Computed values

a-Si3N4 slab terminated by NH2 (4.3 nm⁻²) and NH (4.3 nm⁻²), tetrakis(dimethylamido)hafnium adsorbed on a full inhibitor layer of (3-aminopropyl)triethoxysilane (bound by APTES → SiC9H22NO3* + H*; 1.7 per nm²), less one molecule per cell,, surface cell area 1.16 nm²
functional: r²SCAN+rVV10
remark: one patch of a glass that a learned potential made; the slab has a lower form
d_min(N_molecule–H_surface): 2.01 Å
d_min(Hf_molecule–N_surface): 2.45 Å
precursor Hf height above the top non-hydrogen atom of the undisturbed layer: -4.7 Å
adsorbate net charge from Bader analysis: -0.02 e

bare TiN(100), reaction [C8H17S]* + MoO2Cl2 → Cl* + [C8H17S]MoO2Cl* at a full inhibitor layer of 1-octanethiol (bound by OctSH → C8H17S* + ½ H2; 5.6 per nm²), less one molecule per cell,, 1.78 nm² cell
functional: rev-vdW-DF2//r²SCAN+rVV10
remark: not checked against measurements; the reference layer relaxed to a lower form; the top may be a constrained point on the way into the layer; the top of the way in, as none of the reaction's own was located
transition-state energy relative to the separated reactants: 0.15 eV

pristine W(110), reaction Mo(NtBu)2(NMe2)2 → Mo(NtBu)2(NMe2)* + NMe2* (Mo(NtBu)2(NMe2)2 = bis(tert-butylimido)bis(dimethylamido)molybdenum) at a full inhibitor layer of butanethiol (bound by BuSH → C4H9S* + ½ H2; 6.1 per nm²), 1.48 nm² slab cell, gas phase at 10 Pa
functional: transition-state theory on r²SCAN+rVV10
remark: not checked against measurements; a surface atom is drawn up, over an unknown barrier; from a constrained structure, not a true saddle; the final products' energy is unknown; with estimated vibrations
log10 of net reaction events per site per second at 150 °C, disregarding competing reactions: -107.1
log10 of net reaction events per site per second at 250 °C, disregarding competing reactions: -87.9
log10 of net reaction events per site per second at 350 °C, disregarding competing reactions: -74.9

amorphous HfO2 with 6.7 OH per nm², reaction Si2H6 → SiH2(SiH3)* + H*, 1.19 nm² cell, gas at 10 Pa
functional: transition-state theory on rev-vdW-DF2//r²SCAN+rVV10
remark: this method missed its lab check on sticking probabilities; a lower path may exist; one patch of a glass that a learned potential made; other bonds change too; the saddle may be that of another motion; with estimated vibrations
decadic logarithm of the rate coefficient in s⁻¹ for reaction out of the adsorbed state at 250 °C: 1.8

amorphous WO3 with 4.1 OH per nm² (a model of tungsten's native oxide), carrying the product of Mo(C6H6)2 → Mo(C6H6)* + C6H6, H2 adsorbed, 1.46 nm² slab cell, gas phase at 10 Pa
functional: transition-state theory on rev-vdW-DF2//r²SCAN+rVV10
remark: not checked against measurements; one patch of a glass that a learned potential made; the precursor's own reaction is doubtful
lg θ_eq for molecular adsorption at 250 °C, with no reactions considered: -7.9

pristine Ru(0001), H2O adsorbed on a full inhibitor layer of chlorotrimethylsilane (bound by SiMe3Cl → SiC3H8Cl* + ½ H2; 2.5 per nm²), surface cell area 1.57 nm²
functional: RPBE//r²SCAN+rVV10
remark: r2SCAN+rVV10 missed its lab check on layers' densities and losses; includes a rearrangement of the surface; some of the layer's molecules broke further as it was packed
molecular adsorption energy (negative if bound): 0.09 eV

a-Al2O3 slab with 7.2 surface OH per nm², reaction O-H* + SiHCl3 → O-SiHCl2* + HCl, 1.11 nm² slab cell, gas phase at 10 Pa
functional: transition-state theory on rev-vdW-DF2//r²SCAN+rVV10
remark: this method missed its lab check on sticking probabilities; a lower path may exist; an adduct forms first, over the path's highest saddle; includes a surface proton's move; one patch of a glass that a learned potential made; other bonds change too; the slab has a lower form
log10 of net reaction events per site per second at 150 °C, disregarding competing reactions: 2.4
log10 of net reaction events per site per second at 250 °C, disregarding competing reactions: 1.9
log10 of net reaction events per site per second at 350 °C, disregarding competing reactions: 1.6
log10 of net reaction events per site per second at 450 °C, disregarding competing reactions: 1.4

a-SiO2 slab with 4.1 surface OH per nm², tricarbonyl(trimethylenemethane)ruthenium adsorbed on a full inhibitor layer of (dimethylamino)dimethyl(octyl)silane (bound by SiMe2(nOct)(NMe2) + H* → SiC10H23* + C2H7N; 2.8 per nm²), surface cell area 1.45 nm²
functional: transition-state theory on optB88-vdW//r²SCAN+rVV10
remark: not checked against measurements; one patch of a glass that a learned potential made; the slab has a lower form; with estimated vibrations
k_B T² d ln k_des/dT for molecular desorption at 250 °C: 0.94 eV
150 °C rate constant for desorption as the intact molecule, as log10(k/s⁻¹): 6.4
250 °C rate constant for desorption as the intact molecule, as log10(k/s⁻¹): 8.5
350 °C rate constant for desorption as the intact molecule, as log10(k/s⁻¹): 10.0

amorphous MoO3 with an OH density of 4.1 nm⁻², as a model of native Mo oxide, reaction [C5H4N]H* + MoCl5 → [C5H4N]MoCl4* + HCl at a full inhibitor layer of pyridine (bound by pyridine → C5H4N* + H*; 2.0 per nm²), surface cell area 1.46 nm²
functional: optB88-vdW//r²SCAN+rVV10
remark: not checked against measurements; a structure isn't fully relaxed; its electronic state is in doubt; may be too low, as electrons probably enter the slab's coarsely sampled conduction band; one patch of a glass that a learned potential made
energy change of reaction from isolated reactants to adsorbed products: -1.42 eV

wurtzite CoO(0001) with 5.7 bridging OH per nm² (a model of native cobalt oxide), reaction O-H* + Hf(NMe2)4 → O-Hf(NMe2)3* + HNMe2 (Hf(NMe2)4 = tetrakis(dimethylamido)hafnium) at a full inhibitor layer of butylphosphonic acid (bound by BuPO3H2 → PC4H10O3* + H*; 2.8 per nm²), 1.40 nm² slab cell, gas phase at 10 Pa
functional: transition-state theory on optB88-vdW//r²SCAN+rVV10
remark: not checked against measurements; a product has no bond to the surface, and might desorb; a surface atom is drawn up, over an unknown barrier; an unconfirmed saddle; other bonds change too; the true top may be higher; this method nearly closes the oxide's gap; with estimated vibrations
log10 of net reaction events per site per second at 350 °C, disregarding competing reactions: 4.0

pristine Cu(111), reaction Ru(tmm)(CO)3 → Ru(CO)3* + tmm* (Ru(tmm)(CO)3 = tricarbonyl(trimethylenemethane)ruthenium) at a full inhibitor layer of 1,2,4-triazole (bound by triazole → C2H2N3* + ½ H2; 5.4 per nm²), 1.48 nm² slab cell, gas phase at 10 Pa
functional: transition-state theory on r²SCAN+rVV10
remark: not checked against measurements; a lower path may exist; from a constrained structure, not a true saddle; the final products' energy is unknown; the inhibitors move aside, over an unknown barrier; with estimated vibrations
log10 of net reaction events per site per second at 150 °C, disregarding competing reactions: -22.9
log10 of net reaction events per site per second at 250 °C, disregarding competing reactions: -18.6
log10 of net reaction events per site per second at 350 °C, disregarding competing reactions: -15.7

pristine Mo(110), reaction Mo(CO)6 → Mo(CO)5* + CO* at a full inhibitor layer of diethyl sulfide (bound by Et2S → C2H5S* + C2H5*; 2.6 per nm²), 1.54 nm² slab cell, gas phase at 10 Pa
functional: transition-state theory on rev-vdW-DF2//r²SCAN+rVV10
remark: not checked against measurements; from a constrained structure, not a true saddle; other bonds change too; the inhibitors move aside, over an unknown barrier; the top may be a constrained point on the way into the layer; with estimated vibrations
log10 of net reaction events per site per second at 150 °C, disregarding competing reactions: -15.2
log10 of net reaction events per site per second at 250 °C, disregarding competing reactions: -12.9
log10 of net reaction events per site per second at 350 °C, disregarding competing reactions: -11.4